DFT results

formula  space group  system  method  remark  result  observed
trigonal Y<sub>2</sub>Pt<sub>3</sub>AuAl<sub>2</sub>  P3m1, trigonal  cell parameters taken from Y<sub>2</sub>Pt<sub>3</sub>NiAl<sub>2</sub>  DFT (LDA)  -  electronic DOS in a window of about ±0.2 eV centered on the Fermi energy 0.503 states/eV per atom  -
cubic Mo<sub>6</sub>GaSi  Pm-3, cubic  -  PET-MAD-S 1.6 (machine-learned potential)  -  Hill-averaged shear modulus G<sub>H</sub> 122.3 GPa; aggregate Young's modulus Y (VRH) 304.1 GPa; elastic stiffness coefficient c<sub>11</sub> 412.6 GPa; elastic stiffness coefficient c<sub>12</sub> 89.92 GPa; elastic stiffness coefficient c<sub>44</sub> 101.5 GPa; Poisson's ratio from the Hill-averaged bulk and shear moduli 0.243  -
tetragonal FeCo  -  -  HISS  -  calculated band-gap energy 0.00 eV  FeCo (phase not stated): band gap 0 eV (metallic, no gap)
tetragonal SnSi<sub>9</sub>  I-4, tetragonal  cell parameters taken from GeSi<sub>9</sub>  DFT (r2SCAN)  without LO-TO splitting  highest optical phonon frequency at Γ 531 cm^-1  -